First-principles data

NbRuCoGa (F-43m) | r²SCAN | cell volume per atom: 14 Å3/atom
Y6Ru4ZnCd (P4/mmm), -1.5% uniaxial strain along [001] | GGA-PBEsol | DOS within ~0.4 eV of EF: 0.624 states/eV per atom | tension-positive uniaxial stress: -1.133 GPa
In5P2BiSb2 (R3m, #160) | r²SCAN | theoretical density: 5.676 g/cm3 | average nearest-neighbor distance ⟨dNN⟩: 2.694 Å | lattice parameter along the a axis: 4.474 Å | unit-cell edge length c: 55.10 Å | mean radius of the first coordination shell around the indium site: 2.743 Å
Ru2Rh4CoCu (C222, #21) | HSE | calculated energy band gap: 0.0 eV